Computed values

regular Si–O bond near the interface between amorphous InGaZnO₄ and amorphous SiO₂ on top of it, 0.4 Å into the amorphous InGaZnO4 from interface 1, total charge 0, reaction: among the atoms of Si-O + a free H atom, a step that breaks In-O, In-O and Zn-O and forms In-O, Zn-O, Zn-O and O-H | r2SCAN (remark: one path at one site in one model; not checked against measurements) | energy of the initial state relative to the neutral site alone and a free H atom 0.31 eV